Compound & Space group & Case & Functional & Remark & Result \\
\hline
CoNiSi4 & P4/mmm & neutral Ni vacancy, 24-atom cell, from the pure elements & PBE & - & ΔE$_f$ 2.51 eV \\
Al$_5$InAs$_5$P & Cm, monoclinic & - & revPBE+D3(BJ) & doubtful: it includes the strain energy of another functional's geometry & E$_f$ -0.34 eV/atom \\